Computed values

Compound, Case, Functional, Remark, (+1/-1) charge transition level above the VBM of amorphous ZrO₂ [eV]
interstitial H near the interface of amorphous ZrO2 on amorphous Al2O3, "2.7 Å into the amorphous Al2O3 from interface 1, bonded to 1 O at charge +1, bonded to 1 Al at charge -1", TASK, one site in one model; the same calculation in HSE06 missed its lab check, 3.67